Ca2ZrO4 in Pbam, no. 55 was studied in rigid-ion Morse (force field), where its lowest optical phonon at the zone centre (negative if imaginary) equals 93.93 cm⁻¹.
Within DFT (LDA), MgZr3Au2NiAl2 in Amm2, no. 38 is found to have a volume of 17 Å³/atom.
B2PBi in R3m, no. 160 was studied in DFT-PBEsol, where its bulk modulus equals 114 GPa.
Within DFT (LDA), CrRu2Ga in Fm-3m, no. 225 is found to have a density of states within about 0.2 eV of the Fermi level of 0.838 states/eV per atom, a mean Fermi velocity of 1.941 10⁵ m/s, a spin polarisation near the Fermi level of 83.17 % and a largest spin moment on one atom of 1.242 μB.